First-principles data

La2YScO6 [R3]; r²SCAN; volume: 15.2 Å³/atom